At the r²SCAN+rVV10 level, the (0001) CrSn3Se6 surface (R3, No. 146) (outermost layer Sn, subsurface 3 Se) shows a work function Φ of 5.11 eV. At the r2SCAN meta-GGA level, the (0001) Ca10Pt7Si3 surface (P63/mcm, No. 193) (outermost layer half a plane of Ca, subsurface 3 Pt) shows a work function Φ of 2.83 eV. According to r2SCAN meta-GGA, the (101) surface of Hf3Ni4Sb4 (I-42m) (ending in Ni over HfSb and Ni) has a work function Φ of 4.06 eV. According to r2SCAN meta-GGA, the (101) SrPdSi3 surface (I4mm, No. 107) (outermost layer Si, subsurface Pd) has a work function Φ of 4.88 eV. At the r2SCAN meta-GGA level, the (001) Tb2Mo3Si4 surface (P21/c, No. 14) (outermost layer half a plane of Mo, subsurface Tb) shows a work function Φ of 3.43 eV. At the r2SCAN meta-GGA level, the (111) Fe14GaGe surface (Cmmm, No. 65) (outermost layer Fe7Ga, subsurface Fe7Ge) shows a work function Φ of 4.77 eV. According to r2SCAN meta-GGA, the (20-1) TaNb4Se2S2 surface (C2/m, No. 12) (outermost layer NbS, subsurface Se) has a work function Φ of 3.65 eV. According to r2SCAN meta-GGA, the (111) Co2HfAl surface (Fm-3m, No. 225) (outermost layer half a plane of Hf, subsurface Co) has a work function Φ of 3.17 eV. According to r2SCAN meta-GGA, the (110) surface of CuMnTeO6 (P42nm) (ending in 3 O over Cu2Mn2Te2O6) has a work function Φ of 6.80 eV. At the r2SCAN meta-GGA level, the (110) Y5Al2Sb surface (I4/mcm, No. 140) (outermost layer half a plane of Y, subsurface Y2Sb2) shows a work function Φ of 2.95 eV. At the r2SCAN meta-GGA level, the (010) Ca8In3 surface (P-1, No. 2) (outermost layer half a plane of Ca, subsurface Ca2In) shows a work function Φ of 2.84 eV. At the r²SCAN+rVV10 level, the (11-20) KMo3Te3 surface (P63/m, No. 176) (outermost layer Te, subsurface Te and Mo) shows a work function Φ of 3.92 eV. At the r2SCAN meta-GGA level, the (0001) Hf3Al3C5 surface (P63/mmc, No. 194) (outermost layer AlC, subsurface Al) shows a work function Φ of 4.30 eV. At the r2SCAN meta-GGA level, the (010) Cu2AuGa surface (Pmmn, No. 59) (outermost layer half a plane of AuGa, subsurface 2 Cu) shows a work function Φ of 4.71 eV. At the r2SCAN meta-GGA level, the (010) Cu2CdSnSe2S2 surface (Fmm2, No. 42) (outermost layer S, subsurface 2 Cu) shows a work function Φ of 5.62 eV. At the r2SCAN meta-GGA level, the (20-1) Ti5TaC4 surface (C2/m, No. 12) (outermost layer Ti, subsurface Ti and 2 C) shows a work function Φ of 3.73 eV.